DFT results

At the TASK on r2SCAN geometries level, Si (Fd-3m) with Pb on 0.781% of the Si sites (3.9×10²⁰ cm⁻³) (periodic array of neutral dopants, at the undoped r2SCAN lattice, no spin-orbit coupling) (remark: the same calculation in HSE06 missed its lab check) shows a calculated energy gap change due to doping, between the band edges of host character of -0.045 eV.
According to LAK on r2SCAN geometries, Li-doped CdTe (F-43m, 4.5×10²⁰ cm⁻³, 3.12% of Cd sites substituted) (periodic impurity array (q = 0), undoped r2SCAN+rVV10 latt. params., w/o SOC) (remark: the same calculation in HSE06 missed its lab check) has a calculated energy gap change due to doping, between the band edges of host character of 0.057 eV.
According to r2SCAN, 4H-SiC (space group P6₃mc) with 0.781% of the C atoms replaced by In (3.8×10²⁰ cm⁻³) (ordered array of neutral impurities on hexagonal (h) sites, 4 nearest-neighbor Si, pure host's r2SCAN lattice, local symmetry 3m, spin-orbit coupling neglected) (remark: not checked against measurements; another form is close in energy, and other methods may prefer it) has a calculated energy gap change due to doping, between the band edges of host character of 0.043 eV.
According to TASK on r2SCAN geometries, AlP (F-43m) with Cd on 3.12% of the Al sites (7.6×10²⁰ cm⁻³) (periodic array of neutral dopants, at the undoped r2SCAN lattice, no spin-orbit coupling) (remark: the same calculation in HSE06 missed its lab check) has a calculated energy gap change due to doping, between the band edges of host character of -0.113 eV.
At the TASK on r2SCAN geometries level, GaN (P63mc) with B on 2.78% of the Ga sites (1.2×10²¹ cm⁻³) (periodic array of neutral dopants, at the undoped r2SCAN lattice, no spin-orbit coupling) (remark: the same calculation in HSE06 missed its lab check) shows a calculated energy gap change due to doping, between the band edges of host character of -0.065 eV.
At the r2SCAN level, Ge (Fd-3m) with Mg on 0.781% of the Ge sites (3.4×10²⁰ cm⁻³) (periodic array of neutral dopants, at the undoped r2SCAN lattice, no spin-orbit coupling, conduction band edge taken at L) (remark: the same calculation in HSE06 missed its lab check; the band edge that is followed isn't the host's outermost in this method) shows a calculated energy gap change due to doping, between the band edges of host character of -0.100 eV.
According to TASK on r2SCAN geometries, Ia-3 In2O3 with 4.8×10²⁰ Lu atoms/cm³ occupying 1.56% of the In positions (neutral dopants periodically arranged on sites of symmetry 2 with 6-fold oxygen coordination, undoped lattice constants from r2SCAN, SOC omitted) (remark: the same calculation in HSE06 missed its lab check; another form is close in energy, and other methods may prefer it) has a calculated energy gap change due to doping, between the band edges of host character of 0.048 eV.
At the r2SCAN on r2SCAN+rVV10 geometries level, γ-InSe (R3m) doped with Br on 3.12% of the Se sites (5.3×10²⁰ cm⁻³) (bulk layered structure, periodic neutral dopants, site beside 3 In in the upper half of the layer (along z), host r2SCAN+rVV10 lattice, Wyckoff site symmetry 3m, SOC off) (remark: the same calculation in HSE06 missed its lab check; another form is close in energy, and other methods may prefer it) shows a calculated energy gap change due to doping, between the band edges of host character of -0.013 eV.